First-principles data

With r2SCAN, we obtain for NdMnSi (P4/nmm, no. 129) (remark: 4f moments left out) a logarithmic volume derivative of the magnetic moment of 0.56 and a B of 74.9 GPa. Calculations on Ti4TaRh5 (P4/mmm) with r2SCAN yield an ωp of 4.01 eV, an RMS Fermi velocity of 3.66 ×10⁵ m/s, an electrical resistivity times electron MFP of 13.3 ×10⁻¹⁶ Ω m², a lowest plasma frequency ωp of 2.93 eV, a maximum plasma frequency of 4.46 eV and a resistivity scaling figure of merit ρλ for the best axis of 11.1 ×10⁻¹⁶ Ω m². With HSE06, we obtain for Rb2CaThS4 (P2/m, no. 10) a calculated band gap of 3.18 eV. Calculations on K4BiTa3O12 (Im-3m) with r2SCAN + SOC yield a hole-band spin splitting of 0.00 meV, a spin-splitting parameter α of the valence band of 0.00 eV Å, a magnitude of the conduction-band spin splitting of 0.00 meV and a spin-splitting strength α in the conduction band of 0.00 eV Å. Calculations on LiPbF3 (R3c, no. 161) with r2SCAN yield an ab-plane hole mass of 2.1 m₀ and a m*h,∥c of 1.8 m₀. Calculations on Ca6P3N (R-3, no. 148) with r2SCAN+rVV10 yield an n-type DOS effective mass of 0.31 m₀, a conduction band effective density of states Nc at 300 K of 4.4e+18 cm^-3, an energy separation to the next conduction band of 0.63 eV, an effective mass of a hole (m*h) of 2.6 m₀, a mdh* of 4.6 m₀ and a VB effective density of states at 300 K of 2.4e+20 cm^-3. With r2SCAN, we obtain for NaY(BH4)4 (C222_1, no. 20) an yttrium 4d occupation number per atom of 1.6, an occupied Y 4d band centre relative to the VBM of -1.79 eV, a boron 2p occupation number per atom of 2.7, an occupied B 2p band centre relative to the VBM of -0.87 eV, a hydrogen 1s occupation number per atom of 1.0 and an occupied H 1s band centre relative to the VBM of -2.00 eV. Calculations on YAlGe2 (I4/mmm, no. 139) with r2SCAN yield a second-order elastic constant C11 of 142 GPa, a second-order elastic constant C12 of 48.7 GPa, a second-order elastic constant C13 of 40.5 GPa, a second-order elastic constant C33 of 83.4 GPa, a second-order elastic constant C44 of 51.6 GPa and a second-order elastic constant C66 of 50.6 GPa.